Calculated properties

ωB97M-V//PBE0-D3(BJ) gives the gas-phase reaction Al(CH3CH(CH3)O)Cl2 → AlHCl2 + CH3C(CH3)O (remark: this method missed its lab check on main-group barriers; the saddle lies below the separated products) an activation enthalpy at 298 K (one step) of 117.5 kJ mol⁻¹.

PBEsol on HSE06 geometries gives Fe on Ti's site in rutile TiO2 in P42/mnm (charge -2, spin 2, about D2h symmetry, nucleus: Fe with 6 O at 2.04 to 2.10 Å, part of the defect and with the most spin) (remark: transition-metal guests' couplings missed their lab check; the orbital term is left out, and may be large) an isotropic ⁵⁷Fe hyperfine coupling constant A_iso of -18.6 MHz and an anisotropic ⁵⁷Fe hyperfine coupling constant b (A∥ = a + 2b) of 4.04 MHz.

transition-state theory on HSE06-D3(BJ)//r2SCAN+rVV10 gives the reaction O-H* + Ru(EtCp)2 → O-Ru(EtCp)* + EtCpH (Ru(EtCp)2 = bis(ethylcyclopentadienyl)ruthenium) on wurtzite-type CoO(0001) surface with a bridging OH coverage of 5.7 nm⁻² (model of the native oxide of Co) (lateral cell area 1.40 nm², under 10 Pa of gas) (remark: r2SCAN+rVV10 missed its lab check on sticking probabilities) a log10 of the site-normalised net rate (s⁻¹) at 150 °C, parallel reactions not considered of -14.0, a log10 of the site-normalised net rate (s⁻¹) at 250 °C, parallel reactions not considered of -11.5, a log10 of the site-normalised net rate (s⁻¹) at 350 °C, parallel reactions not considered of -9.8 and a log10 of the site-normalised net rate (s⁻¹) at 450 °C, parallel reactions not considered of -8.5.

B2GP-PLYP-D3(BJ)//ωB97X-D3(BJ) gives cleavage of the SiOF–F bond in gas-phase SiOF2 (remark: not checked against measurements) a D_0 of 6.13 eV.

r2SCAN ΔSCF on r2SCAN+rVV10 geometries gives a C atom (bonded to 2 H, C and S) of intact adsorbed EtSH on W(110) (clean surface) (surface concentration Γ = 0.88 nm⁻²) (remark: its lab check passed, but had no case like this; at best metastable, as a reacted form is lower) a BE(C 1s) relative to the Fermi edge with single-line experimental calibration of 285.09 eV.

r2SCAN+rVV10 predicts that wurtzite AlN:Sc with 33.3% cation substitution and Sc columns running along the c axis (unstressed, Al32Sc16N48 simulation cell, collective (uniform) polarization switching through a layered hexagonal intermediate structure) (remark: not checked against measurements) has a ferroelectric switching barrier of 108.5 meV per formula unit and a relative energy of the reversed state (initial state = 0, dopants not redistributed) of 0.0 meV per formula unit.

harmonic transition-state theory on rev-vdW-DF2 predicts that SiClF_ad → SiCl_ad + F_ad on IrSi (011) (Si-terminated, axes b < a < c) (remark: this method missed its lab check on barriers) has a log10 of the forward rate constant in s⁻¹ at 200 °C of 8.4, a log10 of the forward rate constant in s⁻¹ at 300 °C of 9.1, a log10 of the forward rate constant in s⁻¹ at 400 °C of 9.6 and a log₁₀(k_−1/s⁻¹), reverse step, per site with θ = 1 for each reacting adsorbate, T = 300 °C of 9.3.

DFT-r2SCAN gives amorphous gallium zinc oxide (Ga:Zn = 1:1 in atomic ratio) with interstitial hydrogen (H bound to a pair of Zn atoms at distances of 1.57 and 1.99 Å, q = -1, no O closer to H than the one at 2.58 Å) (remark: a learned potential made the glass; this method's wavenumbers just missed their lab check) a wavenumber of the stiffest harmonic H mode of 1699 cm-1 and a Bader charge of the hydrogen atom of -0.38 e.

PBE0-D3(BJ)//ωB97X-D3(BJ) predicts that dissociative ionization of gas-phase ScCl2I by electron impact to give ScCl2⁺ + I + 2e⁻ (remark: not checked against measurements) has a thermochemical onset at 0 K of 10.78 eV.

optB88-vdW//rev-vdW-DF2 predicts that the reaction Ru(EtCp)(dmpd)* + O* → Ru(cyclo[C(CHCH3)CHCHCHCH])(dmpd)* + OH* on Ru(0001) (dmpd: 2,4-dimethylpentadienyl) (remark: this method puts whole depositions too far uphill; an adsorbed state has a lower form, perhaps behind a barrier) has a ΔE_rxn (species adsorbed separately) of -1.78 eV.

one-shot HSE06 on r2SCAN+rVV10 orbitals and geometries gives a free-standing (010) film of 6 cation layers cut from monoclinic (P21/c) Hf0.5Zr0.5O2 (Hf and Zr in alternate planes, 1×2 cell, bare) (remark: not checked against measurements; the k-mesh can miss a band edge) an ionization energy averaged over both surfaces of 9.00 eV, an electron affinity E_vac − E_C (avg. of both sides) of 3.67 eV and a computed E_gap (counting any surface states) of 5.33 eV.

DFT-r2SCAN gives the 13 O atoms (those within 4 Å of the defect) at an O vacancy (charge 0; the missing O was bonded to 2 In and 1 Ga; nearest metals In at 1.8 Å, In at 2.3 Å, Ga at 3.0 Å, Ga at 3.1 Å and Ga at 3.3 Å) in a-In-Ga-O (cation ratio In:Ga = 1:1) (remark: not checked against measurements; a learned potential made the glass) an average initial-state O 1s core-level binding energy shift relative to the same atoms in the defect-free structure of -0.05 eV.

r2SCAN-D4/SMD//B3LYP-D4 with 12 explicit outer waters gives the solution-phase equilibrium [MoO2F2(OH)(H2O)]⁻ ⇄ [MoO3F2(H2O)]²⁻ + H⁺ (solvent: water) (remark: the same calculation in ωB97M-V/SMD missed its lab check; the method's mean absolute error on like measurements is 2.6 log units) a pK_a at 25 °C of -0.2.

LAK on r2SCAN geometries gives an O atom (bonded to 3 In; to 4 In without the defect; 3.30 Å from the defect) at an O vacancy (charge 0; the missing O was bonded to 2 In and 1 Ga; nearest metals Ga at 1.6 Å, In at 2.2 Å, In at 2.6 Å, Ga at 3.0 Å and In at 3.6 Å) in a-In-Ga-O (cation ratio In:Ga = 3:1) (remark: such values missed their lab check; a learned potential made the glass) a ¹⁷O quadrupolar coupling constant C_Q of 3.03 MHz.

DFT-HSE06 predicts that interstitial N in monoclinic HfO2 in P21/c (charge +2, spin 1/2, about C1 symmetry, nucleus: N with 2 O at 1.35 to 1.36 Å and 4 Hf at 2.40 to 2.93 Å, part of the defect and with the most spin) has a p-orbital spin population in the atom's PAW sphere of 0.504 electrons.

B2GP-PLYP-D3(BJ)//ωB97X-D3(BJ) gives gas-phase HfO(OH)2 fragmentation yielding HfO(OH) and OH (remark: not checked against measurements) a D_0 of 5.13 eV.